α-cristobalite SiO2(101) with 4.9 single silanols per nm², band of the C-C stretch of CH3 bonded to C (the lower in wavenumber of 2 such; one mode per cell) at the reacting site after the step O-HfCl3* + iPrOH → O-HfCl2(OiPr)* + HCl (earlier: HfCl4 binds at O-H and loses Cl as HCl), 1.6 nm² cell by r2SCAN+rVV10 (remark: such values missed their lab check in r2SCAN+rVV10; the product may have lower forms) => harmonic frequency 868 cm^-1, harmonic band position after H → D exchange 733 cm^-1